DFT results

compound & space group & method & calculated onset–gap separation (E$_{onset}$ − E$_{gap}$) [eV] & photon energy at which the direct absorption coefficient reaches 10 μm⁻¹ [eV] & direct absorption coefficient at 589 nm [per μm] & photovoltaic efficiency limit of a 0.5 μm film from direct optical transitions [%] \\
\hline
TaMo$_{2}$O$_{6}$ & P4$_{2}$nm, tetragonal & r²SCAN+U shifted to the HSE06 gap & 0.17 & 1.61 & 31 & 27.5 \\
Rb2CuCl2F4 & I4/mmm & r²SCAN shifted to the HSE06 gap & 0.95 & 3.75 & 0.00 & 1.0 \\